Calculated properties

| formula | symmetry | case | functional | result |
|---|---|---|---|---|
| ZrHfO4 | P21 | O self-interstitial (O_i), in the growth that favours it most | r²SCAN with HSE06 band edges | E_f(q = +2, E_F = E_VBM) 0.98 eV; E_f(q = -1, E_F = E_VBM) 5.22 eV |
| CaB2S4 | Pbcn | at 300 K | r2SCAN | 50% thermal conductivity accumulation frequency at 100 nm grain size 163 1/cm |